Calculated properties

rev-vdW-DF2 predicts that ordered W₀.₅Mo₀.₅Se₁.₅Te₀.₅ (P3m1, #156) (under biaxial strain of +1.6% in the (0001) plane) (remark: without LO-TO splitting) has a maximum zone-center phonon frequency (no LO-TO splitting) of 331 cm^-1.
MACE-MPA-0 (machine-learned potential) gives Sr₂ScTaO₆ (P4/mmm, #123) (remark: without LO-TO splitting) a maximum zone-center phonon frequency (no LO-TO splitting) of 786 cm^-1.
r²SCAN predicts that ordered AlP₀.₅As₀.₅ (P3m1, #156) (under biaxial strain of +0.75% in the (0001) plane) (remark: without LO-TO splitting) has a maximum zone-center phonon frequency (no LO-TO splitting) of 466 cm^-1.
MACE-MPA-0 (machine-learned potential) gives In7P3Sb4 (Imm2) (remark: without LO-TO splitting) a maximum zone-center phonon frequency (no LO-TO splitting) of 289 cm^-1.
PBE gives NiAgIn₄ (I422, #97) (remark: without LO-TO splitting) a maximum zone-center phonon frequency (no LO-TO splitting) of 185 cm^-1.
LDA gives ordered Hf₀.₂₅Zr₀.₇₅O₂ (C222, #21) (under biaxial strain of +3% in the (100) plane) (remark: without LO-TO splitting) a maximum zone-center phonon frequency (no LO-TO splitting) of 793 cm^-1.
PET-OMat-S (machine-learned potential) predicts that IrCo₂NiGe₄ (P4/mmm, #123) (remark: without LO-TO splitting) has a maximum zone-center phonon frequency (no LO-TO splitting) of 223 cm^-1.
PBEsol predicts that ordered GaP₀.₅Sb₀.₅ (P4̄m2, #115) (under biaxial strain of +3% in the (001) plane, other dimensions fixed) (remark: without LO-TO splitting) has a maximum zone-center phonon frequency (no LO-TO splitting) of 299 cm^-1.
MACE-MPA-0 (machine-learned potential) gives LaGeGa (I-4m2) (remark: without LO-TO splitting) a maximum zone-center phonon frequency (no LO-TO splitting) of 239 cm^-1.
SevenNet-0 (machine-learned potential) predicts that NbMo₃ (P4/mmm, #123) (remark: without LO-TO splitting) has a maximum zone-center phonon frequency (no LO-TO splitting) of 193 cm^-1.
SevenNet-l3i5 (machine-learned potential) predicts that Cu₂Co₃Ni₃ (P4mm, #99) (remark: without LO-TO splitting) has a maximum zone-center phonon frequency (no LO-TO splitting) of 306 cm^-1.
PBE predicts that TaNbRu2 (P4/mmm) (-3.6% biaxial strain in the (001) plane) (remark: without LO-TO splitting) has a maximum zone-center phonon frequency (no LO-TO splitting) of 194 cm^-1.